DFT results

hexagonal Co3Cu (P-6m2, hexagonal) by GGA-PBEsol => density of states within about 0.4 eV of the Fermi energy 0.973 states/eV per atom, spin polarisation in the vicinity of the Fermi level -50.36 %, highest spin magnetic moment among all atomic sites 1.619 μ_B
Sc2Co3Pt (R-3m), neutral Sc vacancy, 24-atom cell by LDA => density of states within about 0.4 eV of the Fermi energy 1.176 states/eV per atom, spin polarisation in the vicinity of the Fermi level -29.55 %, total magnetization of the cell 8.405 μ_B, highest spin magnetic moment among all atomic sites 0.882 μ_B
orthorhombic Ga5MnSc6 (Immm, orthorhombic) by GGA-PBEsol (remark: doubtful: it relaxed to a cell whose proportions differ from the given one's by over 8%) => density of states within about 0.4 eV of the Fermi energy 0.431 states/eV per atom
orthorhombic Cu5Pt3 (Cmmm, orthorhombic) by r²SCAN => density of states within about 0.4 eV of the Fermi energy 0.646 states/eV per atom
monoclinic BNiRh2Y (P2/m, monoclinic), oxygen-on-boron substitution, site fraction 1/6 by HSE12 => density of states within about 0.4 eV of the Fermi energy 0.175 states/eV per atom
monoclinic Ge5Si8Sn3 (Cm, monoclinic), phosphorus-on-silicon substitution (site 7 of 8), site fraction 1/16 by r²SCAN => density of states within about 0.4 eV of the Fermi energy 0.186 states/eV per atom
orthorhombic BaGe2Rh3 (Imma, orthorhombic), gallium-on-germanium substitution, site fraction 1/12 by r²SCAN => density of states within about 0.4 eV of the Fermi energy 0.401 states/eV per atom
VSnS2Se2 (Pm) by LDA => density of states within about 0.4 eV of the Fermi energy 0.598 states/eV per atom, spin polarisation in the vicinity of the Fermi level 37.67 %, highest spin magnetic moment among all atomic sites 0.783 μ_B
cubic Ag6BiPSe8 (F-43m, cubic) by r²SCAN => density of states within about 0.4 eV of the Fermi energy 0.459 states/eV per atom, mixing enthalpy with respect to P-43m Ag3BiSe4 and P-43m Ag3PSe4 27.21 meV per atom
orthorhombic CaCuLaPd (Amm2, orthorhombic) by BEEF-vdW => density of states within about 0.4 eV of the Fermi energy 0.713 states/eV per atom
ScNb2B6 (P-31m), neutral B vacancy, 54-atom cell by GGA-PBEsol => density of states within about 0.4 eV of the Fermi energy 0.190 states/eV per atom
hexagonal AlPd2Sr (P63/mmc, hexagonal) by OFR2 => density of states within about 0.4 eV of the Fermi energy 0.436 states/eV per atom